DFT results

melt-quenched amorphous In2O3–Ga2O3–GeO2 (67.3 mol% In2O3, 19.6 mol% Ga2O3, 13.1 mol% GeO2) / r2SCAN meta-GGA (remark: a learned potential made the glass) / static dielectric constant 14.6
melt-quenched amorphous Ga23Ge28Te27Se22 (at.%) / r2SCAN with HSE06's shift (remark: a learned potential made the glass; this method failed a lab check: Tauc gap, between like materials) / computed E_g (Tauc) 0.873 eV
melt-quenched amorphous B15H45Si40 (ρ = 1.785 g/cm³) / r2SCAN+rVV10 (remark: a learned potential made the glass) / modulus of elasticity 62.3 GPa / mean coordination number 4.39 / mean bond length 2.193 angstrom / ΔE_f 0.158 eV per atom / pressure (p) 0.85 GPa
amorphous Si52La35Al13 oxynitride with 37% N / r2SCAN meta-GGA (remark: a learned potential made the glass) / static dielectric constant 14.0